With RPBE on r2SCAN+rVV10 geometries, we obtain for wurtzite Al<sub>0.67</sub>Sc<sub>0.33</sub>N(0001) sandwiched between short-circuited Ru(0001) electrodes (8 cation planes thick, ordered alloy with zigzag chains of the rarer cation, hcp Ru strained to fit the film, abrupt single-domain model, with 1/3 N removed for each outermost cation at its top interface) (remark: not checked against measurements; such voltages were far off in lab checks, mostly with the wrong sign) a top-minus-bottom electron barrier asymmetry at D = 0, expressed as a voltage of -0.44 V.
With RPBE on r2SCAN+rVV10 geometries, we obtain for a shorted capacitor of polar (Pca21) Hf0.5Zr0.5O2 (001) between O-ended IrO2(100) electrodes (8 cation planes thick, ordered alloy, rutile IrO2 strained to fit the film, abrupt single-domain model, polarization counted from cubic fluorite, with 1/2 O added and 1/2 H added for each outermost cation at its top interface) (remark: not checked against measurements; sensitive to spin; such voltages were far off in lab checks, mostly with the wrong sign) a top-minus-bottom electron barrier asymmetry at D = 0, expressed as a voltage of 1.43 V.
With LDA on r2SCAN+rVV10 geometries, we obtain for a short-circuited Pt(111)/wurtzite AlN(0001)/Pt(111) capacitor (8 cation planes thick, fcc Pt strained to fit the film, abrupt single-domain model, with 1 N removed and 1 O added for each outermost cation at its top interface) (remark: not checked against measurements; an electrode reconstructed; such voltages were far off in lab checks, mostly with the wrong sign) a top-minus-bottom electron barrier asymmetry at D = 0, expressed as a voltage of -1.58 V.
Calculations on a short-circuited TiN(111)/HfO<sub>2</sub>(001)/TiN(111) capacitor with a polar Pca2_1 film and Ti-terminated electrodes (8 cation planes thick, rock-salt TiN strained to fit the film, abrupt single-domain model, polarization counted from cubic fluorite, with 1/2 O removed and 1/2 F added for each outermost cation at its top interface) with PBEsol on r2SCAN+rVV10 geometries (remark: not checked against measurements; such voltages were far off in lab checks, mostly with the wrong sign) yield a top-minus-bottom electron barrier asymmetry at D = 0, expressed as a voltage of -0.01 V.
Calculations on a short-circuited TiN(111)/Hf<sub>0.5</sub>Zr<sub>0.5</sub>O<sub>2</sub>(001)/TiN(111) capacitor with a polar Pca2_1 film and Ti-terminated electrodes (8 cation planes thick, ordered alloy, rock-salt TiN strained to fit the film, abrupt single-domain model, polarization counted from cubic fluorite, with Y in place of all the outermost cations and 1/2 O removed for each outermost cation at its top interface) with PBEsol on r2SCAN+rVV10 geometries (remark: not checked against measurements; such voltages were far off in lab checks, mostly with the wrong sign) yield a top-minus-bottom electron barrier asymmetry at D = 0, expressed as a voltage of 0.66 V.
With TASK on r2SCAN+rVV10 geometries, we obtain for a shorted capacitor of tetragonal (P4mm) PbTiO3 (001) between Al(001) electrodes (16 cation planes thick, ending in TiO2 below and PbO above, fcc Al strained to fit the film, abrupt single-domain model) (remark: not checked against measurements; carriers spilled into the film in r2SCAN+rVV10, so barriers and fields reflect a pinned band edge, not the interface; an electrode reconstructed; sensitive to the k-mesh; such voltages were far off in lab checks, mostly with the wrong sign) a top-minus-bottom electron barrier asymmetry at D = 0, expressed as a voltage of 0.77 V.
Calculations on a shorted capacitor of polar (Pca21) Hf0.5Zr0.5O2 (001) between Mo(110) electrodes (8 cation planes thick, ordered alloy, bcc Mo strained to fit the film, abrupt single-domain model, polarization counted from cubic fluorite, with Ti in place of the metal of the electrode's first plane at its top interface) with RPBE on r2SCAN+rVV10 geometries (remark: not checked against measurements; a band edge is near the Fermi level in r2SCAN+rVV10, so carriers may spill into the film; electrons in the film probably pin an interface's barrier; such voltages were far off in lab checks, mostly with the wrong sign) yield a top-minus-bottom electron barrier asymmetry at D = 0, expressed as a voltage of -0.82 V.
With TASK on r2SCAN+rVV10 geometries, we obtain for a short-circuited TiN(111)/ZrO<sub>2</sub>(001)/TiN(111) capacitor with a polar Pca2_1 film and Ti-terminated electrodes (8 cation planes thick, rock-salt TiN strained to fit the film, abrupt single-domain model, polarization counted from cubic fluorite, with 1/2 N added for each outermost cation at its top interface) (remark: not checked against measurements; a band edge is near the Fermi level in r2SCAN+rVV10, so carriers may spill into the film; electrons in the film probably pin an interface's barrier; such voltages were far off in lab checks, mostly with the wrong sign) a top-minus-bottom electron barrier asymmetry at D = 0, expressed as a voltage of 0.28 V.